With PBEsol, we obtain for ordered Al₀.₅Ga₀.₅P (space group R3m) a formation energy of -0.49 eV per atom.
Calculations on TaHfC₂ (space group P3̄m1) with r²SCAN yield a formation energy of -0.52 eV per atom.
With PBEsol+D3, we obtain for AlBNAs (space group R3m) a formation energy of -0.62 eV per atom.
With PBEsol, we obtain for B₃N₂P (space group I4̄m2) a formation energy of -0.62 eV per atom.
Calculations on Mo₂Zr₂CN (space group I4̄m2) with r²SCAN yield a formation energy of -0.53 eV per atom.
With PET-OMAD-S (machine-learned potential), we obtain for GaCaGeH (space group P3m1) a formation energy of -0.49 eV per atom.
Calculations on WP (tungsten phosphide) (space group P6₃/mmc) with PBEsol yield a formation energy of -0.43 eV per atom.
With PET-OMat-S (machine-learned potential), we obtain for Al₅RhMo₂ (space group P4/mmm) a formation energy of -0.25 eV per atom.
With PBEsol, we obtain for Ta2NbN3 (space group P-6m2) a formation energy of -1.33 eV per atom.
With r²SCAN, we obtain for AlB2-type scandium diboride (space group P6/mmm) (remark: doubtful: it includes the strain energy of another functional's geometry) a formation energy of -0.90 eV per atom. Experiment gives it a formation enthalpy of -63.3 kcal/mol (298 K).
Calculations on ordered Sn₀.₂₅Si₀.₇₅O₂ (space group Immm) with r²SCAN (remark: doubtful: it includes the strain energy of another functional's geometry) yield a formation energy of -2.55 eV per atom.
Calculations on TiHfCN (space group P4/mmm) with PBE yield a formation energy of -1.37 eV per atom.